Simulation summary

* C2H4N4S (space group P21/c): r²SCAN+rVV10 effective mass of holes at 10° to the ab-plane normal 4.2 m0, hole eff. mass (b direction) 4.3 m0, hole eff. mass (10° from a) 10 m0
* C15H12ClFN2O5 (space group P-1): r²SCAN+rVV10 hole eff. mass (15° from a) 16 m0, m_h at 12° to [001] 39 m0
* CsRbMgPb (space group Ama2): r2SCAN m*_h,∥c 1.2 m0, effective hole mass parallel to a 2.3 m0, hole eff. mass (b direction) 4.8 m0
* K2LiRhBr6 (space group P-3m1): r²SCAN+rVV10 m_h (∥ ab) 4.2 m0, m*_h,∥c 2.6 m0
* ordered Mg0.5Cd0.5S (space group I41/amd): r2SCAN m_h (∥ ab) 0.41 m0, m*_h,∥c 49 m0
* Bi2AmO4I (space group P4/mmm): r2SCAN m_h (∥ ab) 18 m0
* C4H5N3BrCl (space group P-1): r²SCAN+rVV10 m* of holes at 16° from the normal to (100) 0.82 m0, effective mass of holes at 11° to the b-axis 2.0 m0
* LaMo(PO4)2 (space group P-3m1): r²SCAN+U m_h (∥ ab) 2.8 m0
* NaZnPOS3 (space group P1): r2SCAN effective mass of holes at 17° to the b-axis 1.0 m0, effective hole mass 18° away from the [1−10] direction 1.5 m0, effective mass of holes at 5° to the ab-plane normal 22 m0
* SrPuGeO5 (space group C2/c): r2SCAN m*_h,∥c 1.6 m0
* K4Er3ScO8 (space group R-3m): r2SCAN m_h (∥ ab) 1.4 m0, m*_h,∥c 7.4 m0
* Na2IrTeO6 (space group R3): r2SCAN m_h (∥ ab) 6.3 m0, m*_h,∥c 36 m0
* K3VCl6 (space group P21/c): r²SCAN+U+rVV10 effective hole mass 13° away from the [10−1] direction 9.8 m0, hole eff. mass (b direction) 14 m0, effective mass of holes at 23° to the ab-plane normal 23 m0
* SrIn2As2 (space group P2/m): r²SCAN+rVV10 hole effective mass along a* 0.24 m0, hole eff. mass (b direction) 0.71 m0, m*_h,∥c 2.4 m0
* MgFeAlO4 (space group P4122): r²SCAN+U m_h (∥ ab) 11 m0, m*_h,∥c 3.0 m0
* Th4NpS10 (space group I4/m): r2SCAN m_h (∥ ab) 2.9 m0, m*_h,∥c 1.2 m0